B2GP-PLYP-D3(BJ)//ωB97X-D3(BJ) gives gaseous Fe(NO)2⁺ (doublet, cation of: dinitrosyliron) (remark: the quartet is spin-contaminated, so the true gap may differ much) an electronic energy of the quartet relative to the doublet of 0.42 eV.